{"compound": "Pb2SSe", "system": "free-standing 2D crystal, in-plane ε_xx = ε_yy = +0.8%", "method": "GGA-PBEsol", "remark": "doubtful", "directionally averaged hole effective mass (harmonic mean) [mₑ]": 0.173}
{"compound": "CaPt2As", "space_group": "I-42d", "method": "HSEsol+SOC", "density of states within about 0.2 eV of the Fermi energy [states/eV per atom]": 0.241}
{"compound": "L10 TiRh", "method": "r2SCAN meta-GGA", "density of states within about 0.2 eV of the Fermi energy [states/eV per atom]": 1.173, "average electron speed at the Fermi level [10⁵ m/s]": 3.571}
{"compound": "Ni7Co", "space_group": "No. 166", "system": "same cell size and shape as Mn7Co", "method": "GGA-PBEsol", "calculated energy band gap [eV]": 0.00}